trigonal titanium chromium aluminum carbide TiCrAlC (P3m1), at 6 GPa | DFT (PBEsol) | density of states within about 0.4 eV of the Fermi level: 0.598 states/eV per atom